First-principles data

## MnTa₃ (P4/mmm), (110) surface, 6.6 Å film
HSE06 results
remark: doubtful: it includes the strain energy of another functional's geometry
surface energy: 3.25 J/m²

## Pd₃Se₂ (Cmcm), (100) surface, 3.6 Å film
MACE-MPA-0 (machine-learned potential) results
surface energy: 0.19 J/m²

## PtNiAl2 (Fm-3m), (110) surface, 10.5 Å film
EAM (force field) results
surface energy: 1.31 J/m²

## FeMn₂Ge (F4̄3m), (110) surface, 8.0 Å film
HISS results
remark: doubtful: it includes the strain energy of another functional's geometry
surface energy: 0.31 J/m²

## sodium trifluorocuprate (NaCuF₃) (Pnma), (001) surface, 10.7 Å film
SOGGA results
remark: doubtful: it includes the strain energy of another functional's geometry
surface energy: 0.32 J/m²

## NiMoB₂ (P2₁/m), (010) surface, 7.6 Å film
HSE06 results
remark: doubtful: it includes the strain energy of another functional's geometry
surface energy: 3.45 J/m²

## Al₂La₈Ge (C2/m), (001) surface, 6.7 Å film
r2SCAN+SOC results
remark: doubtful: it includes the strain energy of another functional's geometry
surface energy: 0.86 J/m²

## In2TeS4 (I4/m), (100) surface, 7.3 Å film
WC results
remark: doubtful: it includes the strain energy of another functional's geometry
surface energy: 0.30 J/m²

## V8W (I4/mmm), (101) surface, 5.7 Å film
HSE06 results
remark: doubtful: it includes the strain energy of another functional's geometry
surface energy: 2.90 J/m²

## C3A (Ca₃Al₂O₆) (I4/mmm), (101) surface, 10.8 Å film
rigid-ion Morse (force field) results
surface energy: 1.15 J/m²

## Ga₂CuPdCa (I4̄m2), (100) surface, 6.4 Å film
PET-MAD-S 1.6 (machine-learned potential) results
surface energy: 1.11 J/m²

## MoTaN (Cm), (010) surface, 5.9 Å film
optB88-vdW results
remark: doubtful: it includes the strain energy of another functional's geometry
surface energy: 2.70 J/m²

## InPt₂Sc (Fm3̄m), (110) surface, 6.9 Å film
BLYP results
remark: doubtful: it includes the strain energy of another functional's geometry
surface energy: 0.71 J/m²

## PtSbSe (P2₁3), (001) surface, 12.7 Å film
r2SCAN results
remark: doubtful: it includes the strain energy of another functional's geometry
surface energy: 0.37 J/m²

## ScCoTiSi2 (C2/m), (010) surface, 3.9 Å film
r2SCAN results
surface energy: 2.21 J/m²

## Gd2Te3 (Pnma), (100) surface, 11.9 Å film
HSE06 results
remark: doubtful: it includes the strain energy of another functional's geometry
surface energy: 0.28 J/m²